Simulation summary

ordered Sn₀.₁₂₅Si₀.₈₇₅ [Amm2] by GFN1-xTB (tight binding) => atomic volume 23 A^3/atom
TiNbGe2Si2 [C2], +1% uniaxial strain along [100] by DFT-PBEsol => lattice constant a 4.927 Å, unit-cell parameter b 8.407 Å, unit-cell edge length c 4.978 Å, ρ 6.330 g/cm³, mean nearest-neighbour distance 2.577 Å, distance from germanium to the closest atom in its first coordination shell 2.563 Å
IrCuAl2 [P4/mmm], at 2 GPa by PET-MAD-S 1.6 (machine-learned potential) (remark: without LO-TO splitting) => highest Γ-point phonon frequency 389 1/cm
PbSi₅C₆ [P3m1] by PET-MAD-S 1.6 (machine-learned potential) => atomic volume 12 A^3/atom
VPb3 [Pm-3n] by DFT-PBE (remark: doubtful: it includes the strain energy of another functional's geometry) => formation energy 0.5 eV atom⁻¹
Cd₃Hg₃SSe₅ [P3m1] by DFT-PBEsol => polycrystalline shear modulus in the Voigt-Reuss-Hill approximation 14.41 GPa, VRH Young's modulus 39.62 GPa, C11 72.93 GPa, C12 45.82 GPa, C13 38.39 GPa, C33 83.73 GPa
orthorhombic LaBO₃, P = 1.5 GPa by DFT-PBEsol => lowest optical phonon frequency at Γ (imaginary shown as negative) 103.4 1/cm
ordered Si₀.₅Ge₀.₅ [Cm], +0.8% (010) biaxial strain by DFT-PBE => lattice constant a 13.26 Å, unit-cell parameter b 3.955 Å, unit-cell edge length c 5.655 Å, ρ 3.738 g/cm³, mean nearest-neighbour distance 2.415 Å, distance from silicon to the closest atom in its first coordination shell 2.383 Å
BaCo4As6 [C2/c] by DFT-PBE => atomic volume 17 A^3/atom
ScInS₃, 2D sheet, using the ScInSe₃ cell parameters by RPBE (remark: doubtful) => ionization energy 5.6 eV
6H-SiC [P63mc], started as P63mc by MACE-MPA-0 (machine-learned potential) => energy per atom referenced to the R3m structure -0.48 meV atom⁻¹
Nb3V2CN4 [Amm2], +4.5% biaxial strain in the (010) plane by DFT-r2SCAN => electronic density of states near the Fermi level (within about 0.2 eV) 0.410 states/eV per atom, strain-induced change in total energy 83.55 meV atom⁻¹, ⟨σ_∥⟩ (tension positive) 27.99 GPa